crystal & space group & functional & remark & effective mass of electrons [m₀] \\
\hline
Li2PdI6 & P-31m, trigonal & rVV10 & doubtful & 1.42 \\
ordered MoSSe0.5Te0.5 & C2/m, monoclinic & r2SCAN+D3(BJ) & doubtful & 0.81 \\
LiCN4H2O & P-1, triclinic & PBEsol+D3 & doubtful & 5.26 \\
CsTlO2 & C2/m, monoclinic & PBEsol & - & 0.28 \\